{"formula": "Co₅PdPt₆", "sg": "Cmmm", "xc": "r²SCAN", "mean Bader basin volume (Co) [Å³]": 10.0, "mean Bader basin volume (Pd) [Å³]": 14.2, "mean Bader basin volume (Pt) [Å³]": 16.8}